Simulation summary

We ran DFT (r2SCAN) on Sc₄Rh₂CuAg (space group R-3m) and found that its mean Bader basin volume V_Bader of Sc is 10.9 Å³, its mean Bader basin volume V_Bader of Rh is 26.6 Å³, its mean Bader basin volume V_Bader of Cu is 19.7 Å³ and its mean Bader basin volume V_Bader of Ag is 23.1 Å³. When Ag₂F₃ (space group R-3c) is calculated with DFT (r2SCAN), the mean Bader basin volume V_Bader of Ag is 16.8 Å³ and the mean Bader basin volume V_Bader of F is 14.1 Å³. When NbPd₄Ge (space group C2/c) is calculated with DFT (r2SCAN), the mean Bader basin volume V_Bader of Nb is 13.6 Å³, the mean Bader basin volume V_Bader of Pd is 15.9 Å³ and the mean Bader basin volume V_Bader of Ge is 13.9 Å³. When CsKVCl₆ (space group Cm) is calculated with r2SCAN+U+rVV10, the mean Bader basin volume V_Bader of Cs is 33.4 Å³, the mean Bader basin volume V_Bader of K is 22.8 Å³, the mean Bader basin volume V_Bader of V is 8.3 Å³ and the mean Bader basin volume V_Bader of Cl is 29.3 Å³.